Computed values

When gaseous Zr(SiH3)4 (name: tetrakis(silyl)zirconium) is calculated with ωB97M-V//ωB97X-D3(BJ), the Si 3p character of the orbital vacated on vertical ionization is 50 %, the Zr 4d character of the orbital vacated on vertical ionization is 32 %, the H 1s character of the orbital vacated on vertical ionization is 8 %, the Si 3s character of the orbital vacated on vertical ionization is 5 % and the root-mean-square (RMS) radius of the orbital from which the electron is removed in vertical ionization is 2.4 angstrom.